{"formula": "VIrGe", "sg": "Pnma", "xc": "r2SCAN", "magnetization M [μB/atom]": 0.00}
{"formula": "gallium rhodium chloride (GaRhCl6)", "sg": "P4_332", "xc": "r2SCAN", "density [g cm⁻³]": 2.66, "formation energy ΔEcp relative to the most competing phases [meV/atom]": 12, "energy of cohesion [eV atom⁻¹]": 3.08}
{"formula": "TbBe2Si2", "sg": "I4/mmm", "case": "(103) surface", "xc": "r2SCAN", "work function Φ [eV]": 4.09}
{"formula": "ThZnAsN", "sg": "R-3m", "xc": "DD-r²SCANH with spin-orbit coupling", "offset of the lowest direct gap above the band gap computed with DD-r²SCANH [eV]": 0.15}
{"formula": "La2OsSiAs", "sg": "P4/nmm", "case": "(001) surface", "xc": "r2SCAN", "specific surface energy [J/m2]": 0.49}
{"formula": "indium niobium sulfide (InNbS2)", "sg": "P-6m2", "case": "(0001) surface, another termination", "xc": "r2SCAN", "specific surface energy [J/m2]": 0.35}
{"formula": "potassium nickel manganese oxide (KNi2MnO6)", "sg": "R-3", "xc": "r²SCAN+U", "highest magnetic moment on any atom [Bohr magnetons]": 2.60, "μ0M [T]": 0.00, "energy by which FM order is favored over the best competing order [meV per magnetic atom]": -14}
{"formula": "potassium copper telluride (KCuTe)", "sg": "P4/nmm", "xc": "r²SCAN+rVV10", "formation energy [eV atom⁻¹]": -0.62}
{"formula": "thorium phosphide (ThP2)", "sg": "P4/nmm", "case": "(001) surface", "xc": "r²SCAN+rVV10", "remark": "perhaps lowered by a distortion", "specific surface energy [J/m2]": 0.99}
{"formula": "yttrium niobium nitride (YNbN2)", "sg": "R-3m", "case": "(10-14) surface", "xc": "PBE", "work function Φ [eV]": 2.30}
{"formula": "titanium sulfide (TiS2)", "sg": "P-3m1", "xc": "PBE", "density [g cm⁻³]": 2.79, "formation energy ΔEcp relative to the most competing phases [meV/atom]": -25, "energy of cohesion [eV atom⁻¹]": 5.10, "density of states at the Fermi level [per eV per atom]": 0.07, "lab value": "density = 3.22 g/cm³ (approximate), cohesive energy = 4.94 eV per atom (heats of formation)"}
{"formula": "BiSF", "sg": "I4/m", "xc": "r²SCAN, with faces that a learned potential relaxed and DFT didn't", "formation energy of a 5 nm nanoparticle from MLIP-relaxed slabs (no DFT relaxation) [eV atom⁻¹]": -1.266}